Co3NiCu2Sn2 (Fmmm)
functional: rVV10
remark: doubtful: it includes the strain energy of another functional's geometry
energy of mixing from Ni2CuSn and Co2CuSn in the P4/mmm structure: -1.270 meV/atom